Simulation summary

Crystal	Space group	Method	Transverse speed of sound in a polycrystal [km/s]	Elastic Debye temperature [K]
TeSe₅	C2, #5	PET-OMAD-S (machine-learned potential)	2.018	225.7